lanthanum oxide chloride (No. 129), cell parameters taken from YOCl by DFT-PBE -> computed bandgap energy 3.5 eV
La2PbZrO6 (No. 155) by MACE-MPA-0 (machine-learned potential) -> lowest optical phonon frequency at Γ (imaginary shown as negative) -248.5 cm^-1